First-principles data

* Ti3Au in P4/mmm, +2% biaxial strain in the (001) plane, other dimensions held: r²SCAN lowest optical phonon at the zone centre (negative if imaginary) 94.22 cm⁻¹
* NaMoTl2F6 in Fm-3m, +2% biaxial strain in the (111) plane: r²SCAN (remark: without LO-TO splitting) highest zone-center phonon 523 cm-1
* Sr₂Mg₂Au₂SiGe₃ in C2: PBEsol density of states within about 0.4 eV of the Fermi level 0.237 states/eV per atom, shear modulus (Hill average) 40.54 GPa, Young's modulus (Hill average) 101.4 GPa, highest zone-centre vibration of the computed cell 350.3 cm⁻¹, energy of mixing from SrMgAuSi2 and SrMgAuGe2 in the I-4m2 structure -1.142 meV/atom, Poisson's ratio (Hill average) 0.251
* In2Ge2Te7 in Fd-3m: LAK density of states within about 0.4 eV of the Fermi level 0.749 states/eV per atom